{"compound": "amorphous form of InGaZnO4", "system": "Zn atom (neighbours O at 1.91, 1.94 and 1.98 Å; H at 1.71 Å; nearest metal Zn at 2.87 Å; 1.71 Å from the defect) at interstitial H (charge -1; as H on metal; nearest metals Zn at 1.7 Å, In at 1.9 Å, Zn at 2.7 Å, In at 2.9 Å and Ga at 3.3 Å)", "method": "HSE06 on r²SCAN geometries", "remark": "such values missed their lab check; a learned potential made the glass; usually not the lowest form at this charge; includes a lasting rearrangement of the glass", "C_Q(⁶⁷Zn) [MHz]": 21.3, "asymmetry parameter of the nuclear quadrupole interaction": 0.81}
{"compound": "adsorbed CH3OH on Si-terminated tetragonal MoSi2(112)", "method": "r²SCAN+rVV10//rev-vdW-DF2", "remark": "the same calculation in rev-vdW-DF2 missed its lab check on binding energies", "adsorption Gibbs free energy ΔG_ads(T, p) at T = 200 °C and p = 10 Pa, harmonic approximation [eV]": 0.37, "adsorption Gibbs free energy ΔG_ads(T, p) at T = 300 °C and p = 10 Pa, harmonic approximation [eV]": 0.61, "adsorption Gibbs free energy ΔG_ads(T, p) at T = 400 °C and p = 10 Pa, harmonic approximation [eV]": 0.84}